| crystal | space group | method | result |
|---|---|---|---|
| ordered Hf0.75Zr0.25O2 | P-43m | GW (G₀W₀@PBE) | calculated bandgap 5.68 eV |
| ZrWTe8 | P422 | GGA-PBE | near-Fermi-level density of states (DOS, window half-width ≈ 0.2 eV) 0.305 states/eV per atom; modulus of rigidity (Hill average) 19.45 GPa; E_VRH 48.38 GPa; elastic stiffness c11 69.88 GPa; elastic stiffness c12 14.97 GPa; elastic stiffness c13 9.61 GPa |
| ScLaAl2O6 | P-3m1 | GGA-PBEsol | calculated bandgap 3.55 eV |
| ZrPt3Si2Ge2 | Pm | GGA-PBE | near-Fermi-level density of states (DOS, window half-width ≈ 0.2 eV) 0.513 states/eV per atom |